rhombohedral CdZn$_{4}$Se$_{5}$ in R3m was studied in r²SCAN, where its electronic contribution to the dielectric constant equals 6.50, its ionic contribution to the dielectric constant equals 3.25, its refractive index n equals 2.55, its optical birefringence equals 0.015, its normal-incidence reflectivity from ε$_{∞}$ equals 0.190 and its electronic polarizability equals 36.9 Å³ per formula unit.
Within HSE, ZrSnO3 in R-3 is found to have an electronic contribution to the dielectric constant of 4.34, a refractive index n of 2.08, an optical birefringence of 0.155, a normal-incidence reflectivity from ε$_{∞}$ of 0.123 and an electronic polarizability of 10.8 Å³ per formula unit.